amorphous indium gallium zinc oxide with an atomic ratio of In:Ga:Zn = 3:1:1, O atom (neighbours In at 2.01 Å (which has 5 O), In at 2.07 Å (5 O), In at 2.08 Å (6 O); 2.83 Å from the defect) at an O vacancy (charge 0; the missing O was bonded to 3 In; nearest metals In at 1.7 Å, In at 1.8 Å, In at 2.2 Å, In at 3.2 Å and Ga at 3.6 Å), broadened by 1 eV, energy scale aligned to the experimental peak of ZnO; r2SCAN with half a core hole (remark: such values missed their lab check; a learned potential made the glass); onset of the O K-edge absorption (where the cross-section reaches 0.25 Mb) 530.82 eV; centroid of the O K-edge absorption (over 528 to 548 eV) 538.77 eV; peak energy of the O K-edge absorption (1st of 3 peaks) 533.2 eV; peak energy of the O K-edge absorption (2nd of 3 peaks) 535.4 eV; peak energy of the O K-edge absorption (3rd of 3 peaks) 539.9 eV
underdense amorphous InGaZnO4 of density 4.75 g/cm³, O atom (of a hydroxyl; neighbours Zn at 2.05 Å (which has 5 O), In at 2.21 Å (5 O), In at 2.37 Å (6 O); H at 0.981 Å; 0.98 Å from the defect) at interstitial H (charge +1; as a hydroxyl; nearest metals In at 2.6 Å, In at 2.6 Å, Zn at 2.8 Å, In at 2.8 Å and Zn at 3.0 Å), broadened by 1 eV, energy scale aligned to the experimental peak of ZnO; LAK with a full core hole on r2SCAN geometries (remark: such values missed their lab check; a learned potential made the glass); onset of the O K-edge absorption (where the cross-section reaches 0.25 Mb) 533.23 eV; centroid of the O K-edge absorption (over 528 to 548 eV) 539.17 eV; peak energy of the O K-edge absorption (1st of 2 peaks) 536.3 eV; peak energy of the O K-edge absorption (2nd of 2 peaks) 546.2 eV
amorphous indium gallium zinc oxide with an atomic ratio of In:Ga:Zn = 1:3:2, O atom (neighbours Ga at 1.82 Å (which has 4 O), Ga at 1.83 Å (4 O), Zn at 2.11 Å (4 O)), sample 2, generated by quenching, no defect introduced, smeared by 1 eV, energy axis anchored to the peak position measured for ZnO; r2SCAN with a full core hole (remark: such values missed their lab check; a learned potential made the glass); onset of the O K-edge absorption (where the cross-section reaches 0.25 Mb) 532.20 eV; centroid of the O K-edge absorption (over 528 to 548 eV) 538.73 eV; peak energy of the O K-edge absorption (1st of 4 peaks) 534.5 eV; peak energy of the O K-edge absorption (2nd of 4 peaks) 536.7 eV; peak energy of the O K-edge absorption (3rd of 4 peaks) 542.7 eV; peak energy of the O K-edge absorption (4th of 4 peaks) 546.2 eV
amorphous indium gallium zinc oxide with an atomic ratio of In:Ga:Zn = 1:1:4, O atom (neighbours Zn at 1.94 Å (which has 4 O), Zn at 1.94 Å (4 O), Zn at 1.94 Å (4 O), Zn at 2.27 Å (5 O)), sample 3, generated by quenching, no defect introduced, smeared by 1 eV, energy axis anchored to the peak position measured for ZnO; LAK with a full core hole on r2SCAN geometries (remark: such values missed their lab check; a learned potential made the glass); onset of the O K-edge absorption (where the cross-section reaches 0.25 Mb) 531.50 eV; centroid of the O K-edge absorption (over 528 to 548 eV) 538.48 eV; peak energy of the O K-edge absorption (1st of 2 peaks) 533.2 eV; peak energy of the O K-edge absorption (2nd of 2 peaks) 537.2 eV
amorphous indium gallium zinc oxide with an atomic ratio of In:Ga:Zn = 1:1:2, O atom (neighbours Zn at 2.03 Å (which has 4 O), Zn at 2.11 Å (4 O), In at 2.11 Å (6 O), In at 2.32 Å (6 O)), sample 4, generated by quenching, no defect introduced, smeared by 1 eV, energy axis anchored to the peak position measured for ZnO; LAK with a full core hole on r2SCAN geometries (remark: such values missed their lab check; a learned potential made the glass); onset of the O K-edge absorption (where the cross-section reaches 0.25 Mb) 531.45 eV; centroid of the O K-edge absorption (over 528 to 548 eV) 538.07 eV; peak energy of the O K-edge absorption (1st of 4 peaks) 533.4 eV; peak energy of the O K-edge absorption (2nd of 4 peaks) 536.9 eV; peak energy of the O K-edge absorption (3rd of 4 peaks) 540.1 eV; peak energy of the O K-edge absorption (4th of 4 peaks) 545.5 eV
amorphous indium gallium zinc oxide with an atomic ratio of In:Ga:Zn = 3:1:2, O atom (neighbours Ga at 1.85 Å (which has 4 O), In at 2.11 Å (5 O), In at 2.13 Å (6 O)), sample 4, generated by quenching, no defect introduced, smeared by 1 eV, energy axis anchored to the peak position measured for ZnO; LAK with a full core hole on r2SCAN geometries (remark: such values missed their lab check; a learned potential made the glass); onset of the O K-edge absorption (where the cross-section reaches 0.25 Mb) 531.85 eV; centroid of the O K-edge absorption (over 528 to 548 eV) 538.37 eV; peak energy of the O K-edge absorption (1st of 2 peaks) 534.4 eV; peak energy of the O K-edge absorption (2nd of 2 peaks) 537.3 eV
amorphous indium gallium zinc oxide with an atomic ratio of In:Ga:Zn = 4:1:1, O atom (neighbours Ga at 1.90 Å (which has 6 O), Zn at 1.96 Å (5 O), In at 2.02 Å (5 O); 3.18 Å from the defect) at an O vacancy (charge +2; the missing O was bonded to 3 In and 1 Zn; nearest metals In at 2.4 Å, In at 2.6 Å, Zn at 2.6 Å, In at 2.7 Å and In at 3.3 Å), broadened by 1 eV, energy scale aligned to the experimental peak of ZnO; r2SCAN with half a core hole (remark: such values missed their lab check; a learned potential made the glass); onset of the O K-edge absorption (where the cross-section reaches 0.25 Mb) 530.79 eV; centroid of the O K-edge absorption (over 528 to 548 eV) 539.17 eV; peak energy of the O K-edge absorption (1st of 3 peaks) 534.7 eV; peak energy of the O K-edge absorption (2nd of 3 peaks) 538.8 eV; peak energy of the O K-edge absorption (3rd of 3 peaks) 541.7 eV
a-Ga2O3, O atom (neighbours Ga at 1.85 Å (which has 5 O), Ga at 1.87 Å (4 O), Ga at 1.92 Å (5 O)), sample 3, generated by quenching, no defect introduced, smeared by 1 eV, energy axis anchored to the peak position measured for ZnO; r2SCAN with a full core hole (remark: such values missed their lab check; a learned potential made the glass); onset of the O K-edge absorption (where the cross-section reaches 0.25 Mb) 532.68 eV; centroid of the O K-edge absorption (over 528 to 548 eV) 539.00 eV; peak energy of the O K-edge absorption (1st of 3 peaks) 534.4 eV; peak energy of the O K-edge absorption (2nd of 3 peaks) 539.1 eV; peak energy of the O K-edge absorption (3rd of 3 peaks) 541.3 eV
amorphous In-Ga-Zn oxide (In:Ga:Zn = 4:2:3), O atom (of a hydroxyl; neighbours In at 2.23 Å (which has 5 O), In at 2.26 Å (6 O), In at 2.31 Å (5 O); H at 0.995 Å; 1.0 Å from the defect) at interstitial H (charge +1; as a hydroxyl; nearest metals In at 2.6 Å, In at 2.6 Å, In at 2.7 Å, Ga at 2.8 Å and In at 3.0 Å), 1 eV broadening, energy scale calibrated to ZnO's measured peak; LAK with a full core hole on r2SCAN geometries (remark: such values missed their lab check; a learned potential made the glass); onset of the O K-edge absorption (where the cross-section reaches 0.25 Mb) 533.17 eV; centroid of the O K-edge absorption (over 528 to 548 eV) 539.32 eV; peak energy of the O K-edge absorption (1st of 3 peaks) 534.3 eV; peak energy of the O K-edge absorption (2nd of 3 peaks) 537.5 eV; peak energy of the O K-edge absorption (3rd of 3 peaks) 545.3 eV
amorphous indium gallium zinc oxide with an atomic ratio of In:Ga:Zn = 5:1:3, O atom (neighbours Zn at 1.98 Å (which has 4 O), Zn at 1.99 Å (4 O), In at 2.24 Å (6 O), In at 2.38 Å (6 O)), sample 1, generated by quenching, no defect introduced, smeared by 1 eV, energy axis anchored to the peak position measured for ZnO; r2SCAN with half a core hole (remark: such values missed their lab check; a learned potential made the glass); onset of the O K-edge absorption (where the cross-section reaches 0.25 Mb) 531.25 eV; centroid of the O K-edge absorption (over 528 to 548 eV) 538.29 eV; peak energy of the O K-edge absorption (1st of 3 peaks) 533.6 eV; peak energy of the O K-edge absorption (2nd of 3 peaks) 537.7 eV; peak energy of the O K-edge absorption (3rd of 3 peaks) 542.4 eV
amorphous indium gallium zinc oxide with an atomic ratio of In:Ga:Zn = 5:1:6, O atom (neighbours Zn at 1.96 Å (which has 3 O), Zn at 1.97 Å (4 O), In at 2.11 Å (5 O), In at 2.16 Å (5 O); 2.71 Å from the defect) at an O vacancy (charge 0; the missing O was bonded to 2 In and 2 Zn; nearest metals Zn at 1.7 Å, In at 1.8 Å, In at 2.0 Å, Zn at 2.4 Å and Zn at 3.1 Å), broadened by 1 eV, energy scale aligned to the experimental peak of ZnO; LAK with a full core hole on r2SCAN geometries (remark: such values missed their lab check; a learned potential made the glass); onset of the O K-edge absorption (where the cross-section reaches 0.25 Mb) 532.18 eV; centroid of the O K-edge absorption (over 528 to 548 eV) 538.27 eV; peak energy of the O K-edge absorption (1st of 4 peaks) 533.8 eV; peak energy of the O K-edge absorption (2nd of 4 peaks) 536.5 eV; peak energy of the O K-edge absorption (3rd of 4 peaks) 541.3 eV; peak energy of the O K-edge absorption (4th of 4 peaks) 546.4 eV
amorphous In-Ga-Zn oxide (In:Ga:Zn = 2:1:2), hydroxyl's O at interstitial H (charge +1); LAK with a full core hole on r2SCAN geometries (remark: such values missed their lab check; a learned potential made the glass; some sites aren't minima in HSE06; some sites include a lasting rearrangement of the glass); onset of the O K-edge absorption (where the cross-section reaches 0.25 Mb, with 1 eV broadening, calibrated to ZnO's measured peak, mean over 14 sites) 533.44 eV; onset of the O K-edge absorption (where the cross-section reaches 0.25 Mb, with 1 eV broadening, calibrated to ZnO's measured peak, lowest of 14 sites) 532.65 eV; onset of the O K-edge absorption (where the cross-section reaches 0.25 Mb, with 1 eV broadening, calibrated to ZnO's measured peak, highest of 14 sites) 534.50 eV; scatter (1σ) of the onset of the O K-edge absorption (over 14 sites) 0.54 eV; onset of the O K-edge absorption (where the cross-section reaches 0.25 Mb, with 1 eV broadening, calibrated to ZnO's measured peak, mean over the 3 sites where it's bonded to 2 In and 1 Zn) 532.96 eV; onset of the O K-edge absorption (where the cross-section reaches 0.25 Mb, with 1 eV broadening, calibrated to ZnO's measured peak, mean over the 3 sites where it's bonded to 1 In and 1 Zn) 533.43 eV
amorphous indium gallium zinc oxide with an atomic ratio of In:Ga:Zn = 2:1:1, O atom (neighbours Zn at 1.97 Å (which has 5 O), In at 2.10 Å (5 O), In at 2.21 Å (5 O), In at 2.48 Å (5 O)), sample 4, generated by quenching, no defect introduced, smeared by 1 eV, energy axis anchored to the peak position measured for ZnO; r2SCAN with half a core hole (remark: such values missed their lab check; a learned potential made the glass); onset of the O K-edge absorption (where the cross-section reaches 0.25 Mb) 530.99 eV; centroid of the O K-edge absorption (over 528 to 548 eV) 538.64 eV; peak energy of the O K-edge absorption (1st of 4 peaks) 532.7 eV; peak energy of the O K-edge absorption (2nd of 4 peaks) 535.6 eV; peak energy of the O K-edge absorption (3rd of 4 peaks) 539.9 eV; peak energy of the O K-edge absorption (4th of 4 peaks) 543.5 eV
indium zinc oxide (amorphous, 1 In per 3 Zn), O atom (neighbours Zn at 1.95 Å (which has 4 O), Zn at 1.98 Å (4 O), In at 2.08 Å (6 O), In at 2.08 Å (6 O)), sample 3, generated by quenching, no defect introduced, smeared by 1 eV, energy axis anchored to the peak position measured for ZnO; LAK with a full core hole on r2SCAN geometries (remark: such values missed their lab check; a learned potential made the glass); onset of the O K-edge absorption (where the cross-section reaches 0.25 Mb) 532.23 eV; centroid of the O K-edge absorption (over 528 to 548 eV) 538.77 eV; peak energy of the O K-edge absorption (the only peak) 537.9 eV
indium zinc oxide (amorphous, 1 In per 1 Zn), O atom (neighbours Zn at 1.98 Å (which has 4 O), Zn at 1.99 Å (4 O), In at 2.12 Å (6 O), In at 2.38 Å (6 O)), sample 3, generated by quenching, no defect introduced, smeared by 1 eV, energy axis anchored to the peak position measured for ZnO; LAK with a full core hole on r2SCAN geometries (remark: such values missed their lab check; a learned potential made the glass); onset of the O K-edge absorption (where the cross-section reaches 0.25 Mb) 531.80 eV; centroid of the O K-edge absorption (over 528 to 548 eV) 538.26 eV; peak energy of the O K-edge absorption (1st of 2 peaks) 533.7 eV; peak energy of the O K-edge absorption (2nd of 2 peaks) 538.5 eV
amorphous indium gallium zinc oxide with an atomic ratio of In:Ga:Zn = 1:3:6, O atom (neighbours Ga at 1.83 Å (which has 3 O), Zn at 2.04 Å (4 O), Zn at 2.12 Å (4 O), Zn at 2.21 Å (3 O); 2.49 Å from the defect) at an O vacancy (charge 0; the missing O was bonded to 1 Ga and 3 Zn; nearest metals Zn at 1.4 Å, Zn at 1.6 Å, Zn at 2.0 Å, Ga at 2.5 Å and Zn at 2.9 Å), broadened by 1 eV, energy scale aligned to the experimental peak of ZnO; r2SCAN with a full core hole (remark: such values missed their lab check; a learned potential made the glass); onset of the O K-edge absorption (where the cross-section reaches 0.25 Mb) 531.40 eV; centroid of the O K-edge absorption (over 528 to 548 eV) 538.44 eV; peak energy of the O K-edge absorption (1st of 4 peaks) 533.6 eV; peak energy of the O K-edge absorption (2nd of 4 peaks) 537.1 eV; peak energy of the O K-edge absorption (3rd of 4 peaks) 539.7 eV; peak energy of the O K-edge absorption (4th of 4 peaks) 545.5 eV
amorphous In-Ga oxide (In:Ga = 1:1), O atom (neighbours In at 2.06 Å (which has 5 O), In at 2.08 Å (6 O), In at 2.14 Å (6 O)), defect-free, quenched sample 4, 1 eV broadening, energy scale calibrated to ZnO's measured peak; r2SCAN with half a core hole (remark: such values missed their lab check; a learned potential made the glass); onset of the O K-edge absorption (where the cross-section reaches 0.25 Mb) 531.28 eV; centroid of the O K-edge absorption (over 528 to 548 eV) 538.37 eV; peak energy of the O K-edge absorption (1st of 4 peaks) 533.2 eV; peak energy of the O K-edge absorption (2nd of 4 peaks) 536.0 eV; peak energy of the O K-edge absorption (3rd of 4 peaks) 538.7 eV; peak energy of the O K-edge absorption (4th of 4 peaks) 545.7 eV
amorphous indium gallium zinc oxide with an atomic ratio of In:Ga:Zn = 1:2:1, O atom (of those within 4 Å) whose 1s level changes most at an O vacancy (charge 0); r2SCAN with a full core hole (remark: such values missed their lab check; a learned potential made the glass; some sites include a lasting rearrangement of the glass); onset of the O K-edge absorption (where the cross-section reaches 0.25 Mb, with 1 eV broadening, calibrated to ZnO's measured peak, mean over 16 sites) 531.94 eV; onset of the O K-edge absorption (where the cross-section reaches 0.25 Mb, with 1 eV broadening, calibrated to ZnO's measured peak, lowest of 16 sites) 530.54 eV; onset of the O K-edge absorption (where the cross-section reaches 0.25 Mb, with 1 eV broadening, calibrated to ZnO's measured peak, highest of 16 sites) 532.85 eV; scatter (1σ) of the onset of the O K-edge absorption (over 16 sites) 0.63 eV; onset of the O K-edge absorption (where the cross-section reaches 0.25 Mb, with 1 eV broadening, calibrated to ZnO's measured peak, mean over the 4 sites where it's bonded to 2 Ga and 1 Zn) 532.31 eV; onset of the O K-edge absorption (where the cross-section reaches 0.25 Mb, with 1 eV broadening, calibrated to ZnO's measured peak, mean over the 4 sites where it's bonded to 1 In, 1 Ga and 1 Zn) 531.71 eV